* adsorbed Bi atom on suspended single-layer penta-PdSe<sub>2</sub>: HSE06 (remark: such sites, shapes and spins missed their lab check) height of the Bi atom above the sheet's outer atomic plane (charge +1) 0.88 Å